PBEsol predicts that tetragonal Na2 S4 Sn1 Sr1 [I-42m, No. 121] has a lowest optical phonon at the zone centre (negative if imaginary) of 51.21 cm⁻¹, a mean electronic relative permittivity of 5.465, a long-wavelength refractive index (mean over directions) of 2.338 and a birefringence (extraordinary less ordinary index) of 0.015.
PBEsol predicts that tetragonal ordered W0.5Mo0.5Rh [P4/mmm, No. 123] has a lowest optical phonon at the zone centre (negative if imaginary) of 127.2 cm⁻¹, a resistivity from phonons at 300 K (in the basal plane) of 6.686 μΩ cm, a resistivity from phonons at 300 K (along c) of 7.191 μΩ cm, an electron-phonon coupling constant λ of 0.336 and an electrons' mean free path at 300 K of 13.15 nm.
PBEsol gives cubic double perovskite Sr2AlTaO6 (+2.4% uniaxial deformation along [001]) a lowest optical phonon at the zone centre (negative if imaginary) of -72.65 cm⁻¹.
r²SCAN predicts that tetragonal Ba1 Mn2 Sn2 [I4/mmm, No. 139] has a lowest optical phonon at the zone centre (negative if imaginary) of 40.65 cm⁻¹.
r²SCAN gives tetragonal Ag3 In1 Sb2 [I4/mmm, No. 139] a lowest optical phonon at the zone centre (negative if imaginary) of -33.77 cm⁻¹.
GFN1-xTB (tight binding) gives tetragonal As5 B1 Ga4 [I-4m2, No. 119] (-2% uniaxial deformation along [100]) a lowest optical phonon at the zone centre (negative if imaginary) of 40.33 cm⁻¹.
r²SCAN predicts that orthorhombic N1 O3 Sr2 Ta1 [Cmcm, No. 63] ((010)-plane biaxial strain: -1.2%) has a lowest optical phonon at the zone centre (negative if imaginary) of -52.97 cm⁻¹, a mean electronic relative permittivity of 5.079 and a long-wavelength refractive index (mean over directions) of 2.254.
PET-MAD-S 1.6 (machine-learned potential) gives trigonal Mg1 Se3 Zn2 [P3m1, No. 156] a lowest optical phonon at the zone centre (negative if imaginary) of 48.60 cm⁻¹.
PET-OMat-S (machine-learned potential) gives tetragonal ordered SrAuGe0.5Si0.5 [P4mm, No. 99] a lowest optical phonon at the zone centre (negative if imaginary) of 34.66 cm⁻¹.
r²SCAN gives rhombohedral Ga2 Se6 Zn3 [R3, No. 146] (-1% uniaxial deformation along [0001]) a lowest optical phonon at the zone centre (negative if imaginary) of 54.99 cm⁻¹, a mean electronic relative permittivity of 6.470 and a long-wavelength refractive index (mean over directions) of 2.544.
rVV10 predicts that monoclinic Hf1 Se4 Sn1 [C2/m, No. 12] has a lowest optical phonon at the zone centre (negative if imaginary) of 29.09 cm⁻¹.
r²SCAN gives β-Mo2N a lowest optical phonon at the zone centre (negative if imaginary) of 64.32 cm⁻¹.
r²SCAN predicts that monoclinic ordered Zr0.25Ti0.75Si [Cm, No. 8] (+1% uniaxial deformation along [100]) has a lowest optical phonon at the zone centre (negative if imaginary) of 164.2 cm⁻¹.
PBEsol gives Ga2AlN2Sb [Cm] a lowest optical phonon at the zone centre (negative if imaginary) of 76.17 cm⁻¹.
PBEsol predicts that tetragonal Mo2 Ta3 Ti1 [P4/mmm, No. 123] has a lowest optical phonon at the zone centre (negative if imaginary) of 54.02 cm⁻¹, a resistivity from phonons at 300 K (in the basal plane) of 19.05 μΩ cm, a resistivity from phonons at 300 K (along c) of 44.01 μΩ cm, an electron-phonon coupling constant λ of 0.826 and an electrons' mean free path at 300 K of 3.693 nm.
r2SCAN+D3(BJ) predicts that hexagonal Cl3 P1 [P63, No. 173] (at 1 GPa) has a lowest optical phonon at the zone centre (negative if imaginary) of 59.65 cm⁻¹.
PBEsol gives tetragonal Cu1 In4 Ir1 [P4/mmm, No. 123] a lowest optical phonon at the zone centre (negative if imaginary) of 80.41 cm⁻¹, a resistivity from phonons at 300 K (in the basal plane) of 9.757 μΩ cm, a resistivity from phonons at 300 K (along c) of 11.23 μΩ cm, an electron-phonon coupling constant λ of 0.396 and an electrons' mean free path at 300 K of 10.58 nm.
PET-OMat-S+D3(BJ) (machine-learned potential) gives monoclinic ordered Sn0.875Ge0.125AsSe [P2, No. 3] (at 1 GPa) a lowest optical phonon at the zone centre (negative if imaginary) of 22.22 cm⁻¹.
PBEsol+D3(BJ) gives cubic Ag3 F1 O4 S1 [P-43m, No. 215] (at 4 GPa) a lowest optical phonon at the zone centre (negative if imaginary) of -32.97 cm⁻¹.
r2SCAN+D3(BJ) gives triclinic Cu1 O3 Se1 [P-1, No. 2] (at 8 GPa) (remark: not the ground state) a lowest optical phonon at the zone centre (negative if imaginary) of 96.70 cm⁻¹.
PET-OMAD-S (machine-learned potential) gives TiTaV2Ge2 [P4mm] a lowest optical phonon at the zone centre (negative if imaginary) of 96.83 cm⁻¹.
PBEsol gives LiAuO2 [Cmcm] a lowest optical phonon at the zone centre (negative if imaginary) of -179.0 cm⁻¹, a mean electronic relative permittivity of 5.128 and a long-wavelength refractive index (mean over directions) of 2.264.
r²SCAN predicts that Hg2Zn3S2Te3 [R3m] has a lowest optical phonon at the zone centre (negative if imaginary) of 18.70 cm⁻¹.
rVV10 gives trigonal Al2 Ca2 Se5 [P-3m1, No. 164] ((0001)-plane biaxial strain: +1.5%) a lowest optical phonon at the zone centre (negative if imaginary) of 38.53 cm⁻¹.